Task: estimate the GGA-PBEsol result for Pt₂ZnSi in #11.
Answer: density of states within about 0.4 eV of the Fermi energy 0.344 states/eV per atom

Task: estimate the HSE result for the (100) surface of MgLa2Y in C2/m (10.5 Å film).
Answer: workfunction 3.02 eV

Task: estimate the LDA result for SrRuAgP in #129.
Answer: density of states within about 0.2 eV of the Fermi energy 0.482 states/eV per atom

Task: estimate the r2SCAN+SOC result for a neutral zirconium antisite on the hafnium site in HfZrGe₂ in #166 (28-atom cell, from the pure elements) (remark: doubtful: it includes the strain energy of another functional's geometry).
Answer: E_f -0.35 eV

Q: What does GGA-PBEsol give for Ba₂SH₂ in #164?
A: The lowest zone-center optical phonon frequency (negative if imaginary) is 71.91 cm^-1, the mean clamped-ion dielectric constant is 4.392, the orientationally averaged refractive index in the long-wavelength limit is 2.096 and the ne − no is 0.014.

Task: estimate the HSE result for Ga₅AlN₄P₂ in #146.
Answer: calculated largest gap near EF 1.384 eV and calculated electronic gap between occupied and empty levels 1.384 eV

Task: estimate the rVV10 result for a two-dimensional crystal of IrNi₃Se₈ in #164 (2 layers).
Answer: cleaving energy 0.73 J/m^2

Task: estimate the HSE result for the (100) surface plane of Sc₂Al₃Ge₂ in #12 (4.8 Å film) (remark: doubtful: it includes the strain energy of another functional's geometry).
Answer: surface energy γ 1.24 J/m^2

Task: estimate the mBEEF result for Mo substituting for Ge in rutile GeO2 in P42/mnm (1 in 8).
Answer: total spin moment ms of the cell 2 μB and largest local magnetic moment (spin contribution) 1.694 μB

Q: What does GGA-PBEsol give for NaSi₃Ge₃ in #36 (remark: doubtful: the k-mesh, or the interpolation on it, may be too coarse)?
A: The bulk modulus B0 is 52 GPa.

Q: What does rSCAN give for GaAlGe in #216?
A: The calculated electronic band gap is 0.00 eV.

Task: estimate the GGA-PBEsol result for CsKO in #12.
Answer: unit-cell parameter a 13.35 angstrom, lattice parameter b 4.104 angstrom and lattice constant c 6.991 angstrom

Q: What does r2SCAN+SOC give for the (100) surface plane of Nb₃WMo₂ in #65 (9.0 Å film) (remark: doubtful: the cells may differ in a second way, such as a distortion that only some of them made, so their differences needn't come from the stated change)?
A: The workfunction is 4.49 eV.

Q: What does SCAN+rVV10 give for Pb substituting for Au in AuCoS2 in P2/c (1 in 8)?
A: The calculated largest gap near EF is 0.206 eV and the calculated electronic gap between occupied and empty levels is 0.000 eV.

Q: What does GGA-PBEsol give for antimony on the indium site in chalcopyrite AgInTe₂ (1 in 10)?
A: The substitutional energy is 1.39 eV.

Task: estimate the sX-LDA result for the (11-20) surface of CaAlAsO in P63mc (3.9 Å film).
Answer: calculated Eg (direct) 2.681 eV